1. baddeleyite (zirconia), oxygen-site chlorine paired with a fluorine interstitial defect, charge -1, spin 1/2, on the O site with 3 Zr at a mean 2.09 Å, about C1 symmetry, nucleus: Cl with 4 Zr at 2.48 to 2.85 Å, 5 O at 2.54 to 2.82 Å and 1 F at 2.55 Å, part of the defect, 2.48 Å from the atom with the most spin: DD-PBE0 on HSE06 geometries (remark: the sign means little, as η is near 1) ³⁵Cl nuclear quadrupole coupling constant e²qQ/h -11.7 MHz
2. β-gallium oxide in C2/m, gallium-site calcium paired with oxygen-site chlorine, charge +2, spin 1, on the Ga site with 4 O at a mean 1.84 Å and the O site with 3 Ga at a mean 1.91 Å, about C1 symmetry, nucleus: Cl with 2 Ga at 2.36 Å and 1 Ca at 2.60 Å, part of the defect, 3.13 Å from the atom with the most spin: DFT-HSE06 ³⁵Cl nuclear quadrupole coupling constant e²qQ/h 14.6 MHz, electric field gradient asymmetry parameter 0.18, Voronoi spin population of the atom 0.008 electrons, atomic p spin population ρ<sub>p</sub> (PAW sphere) 0.007 electrons
3. alpha-Al2O3 in R-3c, Ca on Al's site next to Cl on O's site, charge +1, spin 1/2, about C1 symmetry, nucleus: Cl with 3 Al at 2.13 to 2.24 Å and 1 Ca at 2.51 Å, part of the defect, 6.03 Å from the atom with the most spin: PBEsol on HSE06 geometries ³⁵Cl nuclear quadrupole coupling constant e²qQ/h 15.8 MHz, Voronoi spin population of the atom 0.006 electrons